Within RPBE//rev-vdW-DF2, the bond scission of adsorbed CH$_{3}$CH$_{2}$CH$_{3}$ that gives CH$_{3}$CH$_{2}$CH$_{2}$* and H* on ruthenium (10-15) (remark: not checked against measurements) is found to have a reaction energy for separately adsorbed reactants and products of -0.21 eV. Within r²SCAN+rVV10//rev-vdW-DF2, the reaction Mo(N(CH3)2)2* + O* → Mo(CH3NCH2)(N(CH3)2)* + OH* on Mo(321) (remark: this method puts whole depositions too far uphill) is found to have a reaction energy for separately adsorbed reactants and products of -0.15 eV. The etch step (*O)2SiF2 + HCl(g) + H2O(g) → (*O)SiClF2 + *OH + H2O(g) (HCl breaking the Si-O back bond, with H2O as the proton's relay; once the site has reacted with 1 HF) on α-cristobalite SiO2(101) with 4.9 single silanols per nm² (1.63 nm² cell) was studied in rev-vdW-DF2//r²SCAN+rVV10 (remark: not checked against measurements), where its reaction energy from the separated reactants to the separated products equals 0.33 eV, its reaction energy from the separated reactants to the separated products, at the best site found equals 0.03 eV and its reaction energy from the separated reactants to the adsorbed products, before desorption equals -0.27 eV.